Simulation summary

triclinic CoSn(SO4)2 (P-1) by r2SCAN+U (remark: has imaginary modes; without LO-TO splitting) → top optical phonon 1218 cm-1
rhombohedral ZnCo3O7 (R-3) by r2SCAN+U (remark: without LO-TO splitting) → top optical phonon 704 cm-1
Ag2ZnSnTe3S (Cm) by r2SCAN+rVV10 (remark: without LO-TO splitting) → top optical phonon 293 cm-1
MgInF5 (C2/c) by r²SCAN (remark: without LO-TO splitting) → top optical phonon 595 cm-1
LiMnFeO4 (Imma) by r2SCAN+U (remark: without LO-TO splitting) → top optical phonon 629 cm-1
BiCr(PO4)2 (P-3m1) by r2SCAN+U (remark: has imaginary modes; without LO-TO splitting) → top optical phonon 1126 cm-1
rhombohedral Ba6Co2ON6 (R-3) by r²SCAN (remark: has imaginary modes; without LO-TO splitting) → top optical phonon 756 cm-1
tetragonal ErBi2O4I (P4/mmm) by r²SCAN (remark: without LO-TO splitting) → top optical phonon 544 cm-1